{"compound": "amorphous InGaZnO4 quenched at 3 K/ps", "system": "O atom (bonded to 1 In and 3 Ga; 2.39 Å from the defect) at an O vacancy (charge +2; the missing O was bonded to 2 In and 2 Ga; nearest metals Ga at 2.0 Å, Ga at 2.3 Å, In at 2.5 Å, In at 2.5 Å and Ga at 3.0 Å)", "method": "r2SCAN", "remark": "not checked against measurements; a learned potential made the glass; without the cell's charged background, about 0.2 eV higher per unit of positive charge; with the core hole its sign may differ", "initial-state ΔBE(O 1s) vs. the O mean in the defect-free film [eV]": 0.46, "O 1s BE shift (initial state only, same atom, defective minus pristine) [eV]": 0.14}